{"compound": "MgAl2S4", "space_group": "R-3m", "method": "r2SCAN+rVV10 with independent particles and HSE06's gap, at 589 nm", "birefringence at 589 nm, if that lies below the direct gap": 0.066, "refractive index at 589 nm, if that lies below the direct gap": 2.25}
{"compound": "rubidium tetrachloroplatinate", "space_group": "P4/mmm", "method": "r2SCAN+rVV10 with independent particles and HSE06's gap, at 589 nm", "birefringence at 589 nm, if that lies below the direct gap": 0.153, "refractive index at 589 nm, if that lies below the direct gap": 1.74}
{"compound": "strontium zinc oxide", "space_group": "Pnma", "method": "r2SCAN with independent particles and HSE06's gap, at 589 nm", "birefringence at 589 nm, if that lies below the direct gap": 0.043, "refractive index at 589 nm, if that lies below the direct gap": 1.94}
{"compound": "rhombohedral graphitic carbon nitride", "method": "r2SCAN+rVV10 with independent particles and HSE06's gap, at 589 nm", "birefringence at 589 nm, if that lies below the direct gap": 0.769, "refractive index at 589 nm, if that lies below the direct gap": 2.19}